First-principles data

| formula | space group | functional | remark | net spin moment [μ_B/atom] |
|---|---|---|---|---|
| triclinic RuCaO4 | P-1 | r2SCAN | - | 0.00 |
| monoclinic VMgBiO5 | P21/c | r2SCAN+rVV10 | - | 0.00 |
| cubic Be2Co4Mo3W3C2 | F-43m | PBEsol | - | 0.19 |
| monoclinic HfZn2GeO6 | P21/c | r2SCAN+rVV10 | - | 0.00 |
| Cu3SiO3 | P2221 | r2SCAN | - | 0.00 |
| tetragonal Sc4SiS3 | I4/mmm | r2SCAN | - | 0.00 |
| monoclinic VAsO5 | Cc | r2SCANh | - | 0.00 |
| tetragonal Co2MgO3 | P4/mmm | r2SCAN+U | - | 0.00 |
| orthorhombic V4SnTl3O16 | Pmm2 | r2SCAN | the magnetic order is undecided | 0.04 |
| orthorhombic AgMn5Ge4 | Pmm2 | r2SCAN | the magnetic order is undecided | 0.01 |
| Sr9Ga20O34Cl10 | P-3 | r2SCANh | - | 0.00 |
| cubic RhCo2Mn | F-43m | r2SCAN | - | 2.17 |
| monoclinic CoFeNb2 | C2/m | r2SCAN | the magnetic order is undecided | 0.54 |
| monoclinic Ir5BaB3 | C2 | r2SCAN | - | 0.00 |
| SrZn2MoN4 | P4/nmm | r2SCAN | - | 0.00 |
| Mg2ZrO3 | P-4m2 | r2SCAN | - | 0.00 |